When Rb2LaGaO4 (space group I-4) is calculated with DFT-r2SCAN, the electron effective mass for density of states calculations is 0.48 m0, the electron effective density of states (Nc) at 300 K is 8.2e+18 per cm³, the CB1–CB2 separation is 2.10 eV, the effective mass of a hole (m*_h) is 6.1 m0, the effective hole mass for density of states calculations is 15 m0 and the effective valence band density of states (300 K) is 1.4e+21 per cm³.
When Sc2Ti2O5Se2 (space group I4/mmm) is calculated with DFT-r2SCAN, the electron effective mass for density of states calculations is 2.1 m0, the electron effective density of states (Nc) at 300 K is 7.8e+19 per cm³, the CB1–CB2 separation is 0.02 eV, the effective mass of a hole (m*_h) is 0.74 m0, the effective hole mass for density of states calculations is 3.0 m0 and the effective valence band density of states (300 K) is 1.3e+20 per cm³.
When C9H3N3 (space group No. 4) is calculated with r²SCAN+rVV10, the electron effective mass for density of states calculations is 3.1 m0, the electron effective density of states (Nc) at 300 K is 1.3e+20 per cm³, the CB1–CB2 separation is 0.01 eV, the effective mass of a hole (m*_h) is 4.8 m0, the effective hole mass for density of states calculations is 6.6 m0 and the effective valence band density of states (300 K) is 4.3e+20 per cm³.
We ran r²SCAN+rVV10 on Rb3BAsP (space group No. 9) and found that its electron effective mass for density of states calculations is 0.65 m0, its electron effective density of states (Nc) at 300 K is 1.3e+19 per cm³, its CB1–CB2 separation is 0.40 eV, its effective mass of a hole (m*_h) is 2.5 m0, its effective hole mass for density of states calculations is 3.7 m0 and its effective valence band density of states (300 K) is 1.8e+20 per cm³.